- Eu2H2Se [P-3m1]: GGA-PBE maximum local moment m_max 6.52 Bohr magnetons, magnetic polarization J 1.62 T, Fermi-level spin polarization magnitude 100 %, energy advantage of parallel spin alignment over the best alternative arrangement 25 meV per magnetic atom
- Mn2LiSe2S [Cc]: r²SCAN maximum local moment m_max 3.99 Bohr magnetons, magnetic polarization J 0.76 T, Fermi-level spin polarization magnitude 100 %, energy advantage of parallel spin alignment over the best alternative arrangement 6 meV per magnetic atom
- Rb2AgFeF6 [Fm-3m]: r2SCAN+U maximum local moment m_max 4.06 Bohr magnetons, magnetic polarization J 0.00 T, energy advantage of parallel spin alignment over the best alternative arrangement -7 meV per magnetic atom
- Cu4Mn5F18 [P1]: r²SCAN maximum local moment m_max 4.10 Bohr magnetons, magnetic polarization J 0.75 T, energy advantage of parallel spin alignment over the best alternative arrangement -42 meV per magnetic atom
- VCrRb2Cl6 [C2/m]: r2SCAN+U+rVV10 (remark: the magnetic order is undecided) maximum local moment m_max 3.41 Bohr magnetons, magnetic polarization J 0.00 T, energy advantage of parallel spin alignment over the best alternative arrangement -80 meV per magnetic atom
- Fe2HfSi2 [Pbcm]: r²SCAN maximum local moment m_max 2.11 Bohr magnetons, magnetic polarization J 0.00 T, Fermi-level spin polarization magnitude 0.0 %, energy advantage of parallel spin alignment over the best alternative arrangement -57 meV per magnetic atom
- Mn3Ca2Ba2O9 [Imm2]: r²SCAN maximum local moment m_max 3.96 Bohr magnetons, magnetic polarization J 0.00 T, energy advantage of parallel spin alignment over the best alternative arrangement -139.9 meV per magnetic atom
- Fe2Ta [P63/mmc]: r²SCAN maximum local moment m_max 2.55 Bohr magnetons, magnetic polarization J 1.24 T, Fermi-level spin polarization magnitude 36 %, energy advantage of parallel spin alignment over the best alternative arrangement 43 meV per magnetic atom
- MnBeSe2 [I-42d]: r2SCAN+rVV10 maximum local moment m_max 4.22 Bohr magnetons, magnetic polarization J 0.00 T, energy advantage of parallel spin alignment over the best alternative arrangement -107 meV per magnetic atom
- LaCrN2 [P4/nmm]: GGA-PBE maximum local moment m_max 1.89 Bohr magnetons, magnetic polarization J 0.00 T, Fermi-level spin polarization magnitude 0.0 %, energy advantage of parallel spin alignment over the best alternative arrangement -41 meV per magnetic atom
- Fe3Mn6Se10 [C222]: r²SCAN (remark: the magnetic order is undecided) maximum local moment m_max 4.24 Bohr magnetons, magnetic polarization J 0.15 T, energy advantage of parallel spin alignment over the best alternative arrangement -207 meV per magnetic atom
- CoLa2BaS5 [I4/mcm]: r²SCAN maximum local moment m_max 2.26 Bohr magnetons, magnetic polarization J 0.00 T, energy advantage of parallel spin alignment over the best alternative arrangement -12 meV per magnetic atom
- Co2Cs5O7 [P21/c]: r2SCAN+U maximum local moment m_max 2.67 Bohr magnetons, magnetic polarization J 0.00 T, Fermi-level spin polarization magnitude 0.0 %, energy advantage of parallel spin alignment over the best alternative arrangement -105 meV per magnetic atom
- V3Ra2K2F12 [I4/mmm]: r2SCAN+rVV10 maximum local moment m_max 2.22 Bohr magnetons, magnetic polarization J 0.00 T, energy advantage of parallel spin alignment over the best alternative arrangement -44 meV per magnetic atom
- RhNiCr [Cmmm]: r²SCAN maximum local moment m_max 2.71 Bohr magnetons, magnetic polarization J 0.00 T, Fermi-level spin polarization magnitude 0.0 %, energy advantage of parallel spin alignment over the best alternative arrangement -67 meV per magnetic atom
- Zn2NpSi2 [I4/mmm]: GGA-PBE maximum local moment m_max 3.54 Bohr magnetons, magnetic polarization J 0.00 T, Fermi-level spin polarization magnitude 0.0 %, energy advantage of parallel spin alignment over the best alternative arrangement -44 meV per magnetic atom